DFT results

CH3NCH2 adsorbed on Mo(111) by rev-vdW-DF2 (remark: this method missed its lab check on binding energies) → ΔG_ads (harmonic approximation, 200 °C, 10 Pa) -1.02 eV, ΔG_ads (harmonic approximation, 300 °C, 10 Pa) -0.76 eV, ΔG_ads (harmonic approximation, 400 °C, 10 Pa) -0.49 eV